Within RPBE on rev-vdW-DF2 geometries, one Au atom on free-standing monolayer 1H-NbS2 with two S vacancies, one in each face and as close as they can be (remark: not checked against measurements; leaving the opening costs more) is found to have a barrier to pass through the sheet from where it lands of 1.58 eV.
the reaction Ir(C₂H₅)(CO)₃* + H* → Ir(CO)₃* + C₂H₆* on the Ir(111) surface was studied in harmonic transition-state theory on rev-vdW-DF2 (remark: this method missed its lab check on barriers; the barrier may be far too high, as the path may not begin at the reactant's lowest pose; only an estimate, as no saddle converged), where its log10 of the backward rate constant in s⁻¹ (300 °C, per site at unit coverages) equals 2.6.
A complex of a vacancy on the N sublattice and Ti on the Si site (V_N–Ti_Si) in beta-Si₃N₄ (charge -2, spin 1/2, on the N site with 3 Si at a mean 1.74 Å, about Cs symmetry, nucleus: Ti with 3 N at 2.00 to 2.02 Å, part of the defect and with the most spin) was studied in HSE (remark: transition-metal guests' couplings missed their lab check; the orbital term is left out, and may be large), where its axial ⁴⁷Ti hyperfine coupling b (A∥ = a + 2b) equals -11.8 MHz.
Within GGA-PBEsol, wurtzite Al₀.₆₇Sc₀.₃₃N containing 16.7 at.% lanthanum relative to total cations ((0001) epitaxial film, +1% biaxial strain, alloy modeled by one Al₂₄Sc₁₆La₈N₄₈ SQS) (remark: the same calculation in r2SCAN+rVV10 missed its lab check) is found to have an optical permittivity perpendicular to c of 6.41 and an optical permittivity along c of 6.61.